formula & symmetry & system & method & remark & result & lab value \\
\hline
ZrMoSe4 & P-6m2 & neutral Zr-on-Mo antisite, 24-atom cell, from the pure elements & r²SCAN+rVV10 & - & formation energy -1.70 eV & - \\
CuSnO$_2$ & P4mm & freestanding sheet, 1 layer & PBEsol+D3(BJ) & - & work function 4.91 eV & - \\
Ti$_2$CN & Pmm2 & neutral C$_\text{N}$ defect, 32-atom cell & PBE & doubtful & density of states within about 0.4 eV of the Fermi level 0.608 states/eV per atom & - \\
Al4GeO8 & C2/m & (001) surface, 15.1 Å film & LAK & doubtful: it includes the strain energy of another functional's geometry & surface energy 1.69 J/m² & - \\
alpha-Si$_3$N$_4$ & P31c & B$_\text{Si}$ defect (site 2 of 2), 1 in 12 & PBEsol & doubtful & net spin moment of the cell 0.476 μB; largest spin moment on one atom 0.059 μB & - \\
BiSbTe3 & Cm & sheet, 2 layers & PBE+D3(BJ) & - & cleavage energy 0.46 J/m² & - \\
ZnSiPAs & R3m & (11-20) face, 9.7 Å film & PBE & - & density of states within about 0.2 eV of the Fermi level 0.242 states/eV per atom & - \\
θ-Al2O3 & C2/m & - & HSE06 & - & computed smallest direct gap 6.455 eV & Al2O3 (corundum, R-3c): band gap = 9.1 eV (300 K, normal-incidence specular reflectance) \\
ReFeAs & P-62m & Sn$_\text{As}$ defect (3-fold site), 1 in 9 & PBE & - & substitution energy 2.03 eV & - \\
BaSrTi$_2$O$_6$ & Amm2 & - & HSE03 & - & computed widest gap near the Fermi level 2.971 eV; computed gap between filled and empty levels 2.971 eV & Ba0.5Sr0.5TiO3 (alloy, Pm-3m): optical gap = 3.96 eV (film) \\
GaAl4As4Sb & R3m & - & optB88-vdW & - & computed band gap 0.16 eV & - \\
ZrSnSSe$_3$ & P3m1 & Br$_\text{S}$ defect, 1 in 4 & PBE+D3(BJ) & - & substitution energy 0.06 eV & - \\
GeSi$_3$ & P-4m2 & - & PBE & - & computed band gap 0.47 eV & - \\
Pb$_2$SO$_5$ & C2/m & In$_\text{Pb}$ defect (5-fold site), 12.5% In & HSE06@PBE & doubtful & computed widest gap near the Fermi level 1.653 eV & - \\
Mg2GeSiO6 & R3 & - & WC & - & hole mass (harmonic mean over directions) 2.264 m_e & - \\
Y$_4$MgZnSe$_8$ & F-43m & - & r2SCAN & doubtful: it includes the strain energy of another functional's geometry & formation energy -1.89 eV per atom & - \\